Simulation summary

With rev-vdW-DF2, we obtain for SiCl2F2 adsorbate on IrSi(011) with Si termination, indexed with axes b < a < c (remark: this method missed its lab check on binding energies) a Gibbs free energy change on adsorption (harmonic) at 200 °C and 10 Pa of 0.83 eV, a Gibbs free energy change on adsorption (harmonic) at 300 °C and 10 Pa of 1.06 eV and a Gibbs free energy change on adsorption (harmonic) at 400 °C and 10 Pa of 1.29 eV.